Calculated properties

* GaO₆ScTe (P321): r²SCAN+rVV10 electron effective mass 0.49 m₀
* As₂O₁₀Ti₂Zn (P2₁/c): r²SCAN+rVV10, without spin-orbit coupling, over all directions electron effective mass 6.30 m₀
* ordered Mg₀.₅Zn₀.₅S (I4̄2d): r²SCAN, without spin-orbit coupling, over all directions electron effective mass 0.25 m₀
* LiGaSn₂O₆ (lithium gallium tin oxide) (Pnn2): r²SCAN+rVV10 electron effective mass 0.31 m₀
* SiC₂ (silicon dicarbide) (P4₁2₁2): DFT (r2SCAN) electron effective mass 0.83 m₀
* Zn16PbSn7Si8P32 (P-4): r²SCAN, without spin-orbit coupling, over all directions electron effective mass 0.35 m₀
* NaCl-type manganese telluride: r²SCAN+rVV10 electron effective mass 0.29 m₀
* CaO (calcium oxide) (P6₃/mmc): r²SCAN, without spin-orbit coupling, over all directions electron effective mass 0.45 m₀; vs experimental value: CaO (phase not stated): electron mass 0.68 m_e (700 to 800 K, polaron, Hall mobility)